Calculated properties

compound, space group, case, theory, remark, result
rhombohedral InGaZnO4 (R3m) with Sb substituting for 25% of the Ga (3.1×10²¹ dopants per cm³), -, "layered Ga/Zn ordering, periodically repeated neutral impurities of C_s symmetry, r2SCAN lattice of the pure host crystal, spin-orbit coupling not included", LAK on r²SCAN geometries, not checked against measurements, "energy shift of the top of the valence band on doping, with the cores of the host atoms lined up -0.032 eV; unfolded weight at the valence band edge E_v 77 %; Sb contribution to the valence band maximum 2.4 %; ΔE_C on doping (host-core aligned) 0.908 eV; fraction of spectral weight preserved at the conduction band edge 65 %; Sb contribution to the conduction band minimum 9.3 %"
CH2CHNCCH2* dissociation to CH2CNCCH2* + H* on the CoSi2(110) surface exposing both Co and Si, -, -, harmonic transition-state theory on rev-vdW-DF2, this method missed its lab check on barriers, "log10 k_b (s⁻¹ per site, unit coverages) at 300 °C 7.5; log10 γ at 300 °C, γ = reaction probability per gas-surface collision 0.0"
gas-phase reaction [ZnMe(OEt)]2 → 2 ZnMe(OEt), -, -, a collision-limit estimate on r²SCAN-D4//PBE0-D3(BJ), not checked against measurements, "log10(k∞,max/s⁻¹) at 200 °C 2.2; log10(k∞,max/s⁻¹) at 300 °C 5.1; log10(k∞,max/s⁻¹) at 400 °C 7.2"
"Br-covered Ru(10-10) at a coverage of 13.1 Br atoms/nm², starting from the clean surface", -, "reaction Br(g) → Br(surface), cell area 0.92 nm²", rev-vdW-DF2//r²SCAN+rVV10, "r2SCAN+rVV10 missed its lab check; a rebuilt layer, which a real surface needn't reach; its electronic state is in doubt; r2SCAN+rVV10's magnetism here may be an artefact", mean energy of reaction for building up this coverage from zero -2.71 eV
gas-phase ligand exchange between HfH2Cl2 and AlH3 to form HfH3Cl and AlH2Cl, -, -, collision-limit rate theory on PBE0-D3(BJ)//ωB97X-D3(BJ), "not checked against measurements; no saddle was found, and the real rate may be far lower; the pair may be trapped as a complex", upper bound on log10 k_HPL at 100 °C (k in cm³/molecule/s) -16.9; upper bound on log10 k_HPL at 200 °C (k in cm³/molecule/s) -15.2; upper bound on log10 k_HPL at 300 °C (k in cm³/molecule/s) -14.0; upper bound on log10 k_HPL at 400 °C (k in cm³/molecule/s) -13.2
β-Si3N4(0001) with 6.0 OH and 6.0 NH per nm², -, "etch step (*N)2Si(OH)2 + H2O(g) → (*N)Si(OH)3 + *NH (H2O breaking the Si-N back bond; once the site has reacted with 1 H2O; the site also has a dative bond to *NH2), 1.50 nm² cell", HSE06-D3(BJ)//r²SCAN+rVV10, "not checked against measurements; the surface is metastable, as it has a lower form", reactant adsorption energy (negative if bound) -0.74 eV
"SiMe3Cl adsorbed on GaN(0001), with H on three in four of the top Ga atoms", -, "coverage 0.95 per nm², reacted: split into SiC3H9 (on H) and Cl (on Ga), 1 Si-Cl bond opened", rev-vdW-DF2//r²SCAN+rVV10, not checked against measurements; the slab has an unscreened polarization field; other products may be lower, reactive adsorption energy relative to the gas-phase molecule (negative = exothermic) -1.06 eV
amorphous InGaZnO4 surface model (OH coverage = 6.9 nm⁻²), -, "band of the O-H stretch of hydrogen-bonded OH bonded to Ga and In (the lower in wavenumber of 2 such; one mode per cell) at the reacting site after the step O-H* + WF6 → O-WF5* + HF, simulation cell of 1.2 nm²", DFT-PBEsol, "one small patch, and a learned potential made the glass; the product may have lower forms", average length of the stretching bonds 1.009 angstrom
theta-Al2O3, -, "H-Mg pair (H_i–Mg_Al), charge -1, spin 1/2, on the Al site with 6 O at a mean 1.93 Å, about C1 symmetry, nucleus: O with 3 Al at 1.76 to 1.82 Å, 2.52 Å from the atom with the most spin", r²SCAN on HSE06 geometries, this charge is never the stable one, ¹⁷O quadrupolar coupling constant C_Q 3.38 MHz; spin density integrated over the atom's Voronoi cell 0.043 electrons
cubic Y2O3, Ia-3, "Al on Y's site next to a vacancy of O, charge 0, on the Y site with 6 O at 2.25 to 2.33 Å", DFT-r2SCAN, -, Bader charge on a single Y atom at 3.9 Å from the defect centre 2.21 e; Bader charge on a single O atom at 4.6 Å from the defect centre -1.47 e; Bader charge on a single O atom at 4.7 Å from the defect centre -1.47 e; Bader charge on a single Y atom at 5.0 Å from the defect centre 2.20 e
H interstitial in amorphous Sn-Zn-O (Sn:Zn = 1:2), -, "simulation cell of 154 atoms, sample ID 3, Fermi level at the conduction band bottom, energies vs. ½H2", HSE06 (relaxed in HSE06), "a learned potential made the glass; the activation energy is too high, to judge by measurements on In-Ga-Zn oxides", "combined formation (lowest) and long-range migration energy, E_f + E_b, in the +1 charge state 0.33 eV"
P4̅m2 InAlP2 with S at 6.8×10²⁰ cm⁻³ on 3.12% of P sites, -, "ordered alloy supercell, periodic charge-neutral doping, pristine r2SCAN lattice constants, SOC not included", DFT-r2SCAN, not checked against measurements, free electrons per dopant 1
monoclinic HfO2, P21/c, "vacancy of Hf next to a vacancy of O, on the O site with 3 Hf neighbours at a mean 2.08 Å, net spin 1 μB at charge -1 and 0 μB at charge -2", DD-r²SCAN, one charge is never the lowest (negative U); such values missed their lab check, PL band width W(0 K) for electron capture by the -1 state 0.60 eV
reaction Rh(C2H4)2(Cp)* → Rh(C2H4)2* + (Cp)* on Rh(111) precovered with 7.6 CO per nm², -, A = 1.57 nm², optB88-vdW//rev-vdW-DF2, the same calculation in rev-vdW-DF2 missed its lab check on clean surfaces' barriers; the clean surface's value is doubtful; DFT didn't follow the whole path, "TS energy shift, covered minus clean surface, gas-referenced -0.69 eV"
a-InGaO (In:Ga = 1:5), -, "O atom (bonded to 3 Ga; 2.88 Å from the defect) (the lower in coupling of 2 such) at an O vacancy holding two H (charge 0; as two H on metals; the missing O was bonded to 3 Ga; nearest metals Ga at 1.9 Å, Ga at 1.9 Å, Ga at 2.1 Å, Ga at 3.1 Å and Ga at 3.6 Å)", DFT-r2SCAN, such values missed their lab check; a learned potential made the glass, ¹⁷O quadrupolar coupling constant C_Q 5.12 MHz; EFG asymmetry parameter η 0.59
O migration along the Σ5 (210)[001] symmetric tilt grain boundary in fcc Ir, -, -, DFT-r2SCAN, this method missed its lab check, energy of substitutional O above the most favourable O configuration there 0.25 eV; interstitial oxygen energy relative to the most stable oxygen state there 0.00 eV